Computed values

CrInBr7 [No. 2] by r2SCAN+U+rVV10 → formation energy -0.87 eV/atom
Al2N [No. 6] by r2SCAN → formation energy -1.04 eV/atom
VZrGe2 [No. 65] by r2SCAN → formation energy -0.63 eV/atom
OsO2 [P42/mnm] by r2SCAN → formation energy -1.05 eV/atom; vs measured: formation enthalpy -70.4 kcal/mol (298 K)
W2ZrN4 [No. 162] by r2SCAN+rVV10 → formation energy -1.08 eV/atom
TaZrSc2N5 [No. 8] by r2SCAN → formation energy -1.78 eV/atom
AlBe20Fe20Si19 [No. 75] by r2SCAN → formation energy -0.24 eV/atom
TiNdTe3 [No. 62] by r2SCAN+rVV10 → formation energy -1.23 eV/atom
AuBO2 [No. 14] by r2SCAN → formation energy -1.53 eV/atom
NiRbO2 [No. 2] by r2SCAN → formation energy -1.29 eV/atom
Co5AlSi2 [R-3m] by r2SCAN → formation energy -0.37 eV/atom
MoSrSiO6 [No. 2] by r2SCAN → formation energy -2.80 eV/atom